DFT (PBEsol) gives substitutional hafnium on the titanium site in CuTi₂ [No. 139] (1 in 18) a density of states within about 0.4 eV of the Fermi energy of 0.765 states/eV per atom.
WC gives Co₁₂NbTaTi₂ [No. 139] a density of states within about 0.4 eV of the Fermi energy of 1.168 states/eV per atom.
DFT (PBEsol) gives substitutional carbon on the nitrogen site in MoTiN [No. 15] (1 in 10) a density of states within about 0.4 eV of the Fermi energy of 0.593 states/eV per atom.
PBE+D3(BJ) gives a neutral Se vacancy in WTaS2Se2 [P-6m2] (24-atom cell) (remark: doubtful) a density of states within about 0.4 eV of the Fermi energy of 0.330 states/eV per atom.
revPBE gives Ga substituting for Fe in Ni3Fe [P4/mmm] (under +2.4% of biaxial strain in the (001) plane, 25% Ga) a density of states within about 0.4 eV of the Fermi energy of 0.780 states/eV per atom, a spin polarization near the Fermi level of -47.70 %, a total spin magnetic moment of the cell of 15.02 μ_B and a largest atomic spin magnetic moment of 2.798 μ_B.
DFT (PBEsol) predicts that W substituting for Zr in ZrNb3C4 [R-3m] (1 in 4) has a density of states within about 0.4 eV of the Fermi energy of 0.351 states/eV per atom.
DFT (PBEsol) gives RuNiPtAl3 [C2/m] a density of states within about 0.4 eV of the Fermi energy of 0.380 states/eV per atom and an energy of mixing ΔE_mix (reference states: RuNi₂Al₃ and RuPt₂Al₃, both in space group Cmmm) of 8.815 meV per atom.
DFT (r2SCAN) predicts that WGe₂SiO₈ [No. 71] has a density of states within about 0.4 eV of the Fermi energy of 0.185 states/eV per atom.